## KAlMo2O8 in No. 164, Vac_Mo[0], 36-atom supercell, elemental reference states
DFT (PBE) results
E_form: 12.1 eV

## Zn4SeS3 in No. 215
HSE06@PBE results
calculated band-gap energy: 3.0 eV